| Formula | Symmetry | Case | Theory | Remark | Result |
|---|---|---|---|---|---|
| tetragonal Au4ScCa | P4/mmm, no. 123 | - | PBEsol | - | density of states within about 0.2 eV of the Fermi energy 0.459 states/eV per atom |
| Y2Cr2C3 | C2/m | (010) surface, 5.0 Å film | r2SCAN | - | density of states within about 0.2 eV of the Fermi energy 0.417 states/eV per atom |
| tetragonal AgAuZr2 | I4/mmm, no. 139 | (100) surface, 6.3 Å thick film | mTASK | doubtful | density of states within about 0.2 eV of the Fermi energy 1.001 states/eV per atom |
| body-centered cubic vanadium metal | - | (10-10) surface, 11.1 Å thick film | PBEsol | - | density of states within about 0.2 eV of the Fermi energy 1.688 states/eV per atom |
| tetragonal InSrN | P4/nmm, no. 129 | (100) surface, 7.7 Å thick film | PBEsol | doubtful | density of states within about 0.2 eV of the Fermi energy 0.278 states/eV per atom |
| Ni4Pd | - | (110) film, t_film ≈ 9 Å, surface ∥ parent {100}_cubic, outermost Pd → Fe | r2SCAN | - | density of states within about 0.2 eV of the Fermi energy 1.114 states/eV per atom; spin polarisation in the vicinity of the Fermi level -72.22 %; maximum atom-resolved spin moment 3.338 μB |
| tetragonal RuMoHf2 | P4/mmm, no. 123 | - | r²SCAN+SOC | - | density of states within about 0.2 eV of the Fermi energy 0.765 states/eV per atom; mean magnitude of the group velocity on the Fermi surface 5.365 10⁵ m/s |
| Co3Cu2 | R-3m | (10-11) surface, 4.3 Å film | PBEsol | - | density of states within about 0.2 eV of the Fermi energy 0.934 states/eV per atom; spin polarisation in the vicinity of the Fermi level -67.68 %; maximum atom-resolved spin moment 1.806 μB |
| rhombohedral ZnAgPt2Sc4 | R-3m, no. 166 | (11-20) surface, 11.6 Å thick film | HSE06 | - | density of states within about 0.2 eV of the Fermi energy 0.524 states/eV per atom |
| tetragonal In2Ir3V | P4/mmm, no. 123 | - | r²SCAN-L | - | density of states within about 0.2 eV of the Fermi energy 0.722 states/eV per atom |
| orthorhombic CuV9 | Cmmm, no. 65 | - | vdW-DF3-opt2 | - | density of states within about 0.2 eV of the Fermi energy 1.397 states/eV per atom |
| rhombohedral ScLa2 | R32, no. 155 | (10-10) surface, 7.1 Å thick film | LDA | - | density of states within about 0.2 eV of the Fermi energy 1.718 states/eV per atom |
| triclinic HgSnS2 | P-1, no. 2 | - | HISS | - | density of states within about 0.2 eV of the Fermi energy 0.244 states/eV per atom |
| hexagonal RhIr3 | P6_3/mmc, no. 194 | (0001) surface, 6.6 Å thick film | r²SCAN+rVV10 | - | density of states within about 0.2 eV of the Fermi energy 1.685 states/eV per atom |
| Zr8N3O2 | C2/m | (110) surface, 5.5 Å film | HISS | - | density of states within about 0.2 eV of the Fermi energy 0.513 states/eV per atom |
| Tc2P3 | - | (100) film, with a thickness of about 10 Å | HSE06 | - | density of states within about 0.2 eV of the Fermi energy 0.343 states/eV per atom |
| tetragonal Cu2La | I4_1/amd, no. 141 | - | PBEsol | - | density of states within about 0.2 eV of the Fermi energy 0.650 states/eV per atom |
| Zn2TiMg | - | (110) film, roughly 9 Å in thickness, outermost Mg sites occupied by Cd | r2SCAN | - | density of states within about 0.2 eV of the Fermi energy 0.613 states/eV per atom |
| ScAu3 | Pmmn | (100) surface, 4.8 Å film | TASK | - | density of states within about 0.2 eV of the Fermi energy 0.439 states/eV per atom |
| BaPt3As | Cmcm | (110) surface, 10.9 Å film | PBEsol | - | density of states within about 0.2 eV of the Fermi energy 0.408 states/eV per atom |
| tetragonal Cu4Ni2Ca | I4/mmm, no. 139 | - | vdW-DF-cx | - | density of states within about 0.2 eV of the Fermi energy 0.565 states/eV per atom |
| tetragonal Ga2In2Ca | I4/mmm, no. 139 | (100) surface, 6.8 Å thick film | PBEsol | - | density of states within about 0.2 eV of the Fermi energy 0.575 states/eV per atom |
| cubic InZnLaCa | F-43m, no. 216 | (110) surface, 8.0 Å thick film | r²SCAN+SOC | doubtful | density of states within about 0.2 eV of the Fermi energy 0.540 states/eV per atom |
| rhombohedral Ni3Pd | R-3m, no. 166 | (11-20) surface, 5.1 Å thick film | vdW-DF2 | - | density of states within about 0.2 eV of the Fermi energy 1.775 states/eV per atom; spin polarisation in the vicinity of the Fermi level -79.58 %; maximum atom-resolved spin moment 0.785 μB |
| CoSe2 (cobalt diselenide) | - | (001) film, roughly 10 Å in thickness, outermost Se sites occupied by S | PBEsol | - | density of states within about 0.2 eV of the Fermi energy 0.740 states/eV per atom; spin polarisation in the vicinity of the Fermi level -13.03 %; maximum atom-resolved spin moment 0.453 μB |
| orthorhombic AlGaAs2 | Imm2, no. 44 | (100) surface, 5.6 Å thick film | LDA | - | density of states within about 0.2 eV of the Fermi energy 0.387 states/eV per atom |
| tetragonal Ag2V3 | I4/mmm, no. 139 | (110) surface, 6.4 Å thick film | BEEF-vdW | - | density of states within about 0.2 eV of the Fermi energy 0.847 states/eV per atom |
| tetragonal GaZn2Ti3 | P4/mmm, no. 123 | (110) surface, 5.9 Å thick film | HSE06 | doubtful: the k-mesh, or the interpolation on it, may be too coarse | density of states within about 0.2 eV of the Fermi energy 0.574 states/eV per atom |
| rhombohedral CrAg2Br6 | R-3, no. 148 | - | rev-vdW-DF2 | - | density of states within about 0.2 eV of the Fermi energy 0.899 states/eV per atom; spin polarisation in the vicinity of the Fermi level 42.38 %; maximum atom-resolved spin moment 2.813 μB |
| Ta5W2 | R-3m | - | HISS | - | density of states within about 0.2 eV of the Fermi energy 0.630 states/eV per atom |
| TiSc4Sb5 | - | (001) film, parent-cubic {100} orientation, with a thickness of about 14 Å | LDA | - | density of states within about 0.2 eV of the Fermi energy 0.379 states/eV per atom |
| Pd7Cu4Ga | P-3m1 | (10-10) surface, 3.7 Å film | HSE06 | - | density of states within about 0.2 eV of the Fermi energy 0.311 states/eV per atom |